Task: estimate the r2SCAN+rVV10 result for the reaction OH* + FC6H4NH2 → C6H5FN* + H2O on model SiOCH: methylated a-SiO<sub>2</sub>, 2.8 Si-CH<sub>3</sub> nm⁻², 1.4 OH nm⁻² (1.45 nm² cell) (remark: not checked against measurements; one patch of a glass that a learned potential made; the slab may have a lower form).
Answer: reaction energy (from the separated reactants to the adsorbed products) -0.22 eV, reaction energy (from the separated reactants to the separated products) 0.21 eV and desorption energy of the gaseous product 0.43 eV

Task: estimate the RPBE on r2SCAN geometries result for Co on Ru's site at the top of the slip by 1/3[-12-10] on (10-10) in Ru (P63/mmc) (remark: not checked against measurements; this method finds another magnetic state).
Answer: segregation energy (on the site nearest the fault plane, negative if bound) 0.022 eV and segregation energy (on the lowest site near the fault, negative if bound) -0.143 eV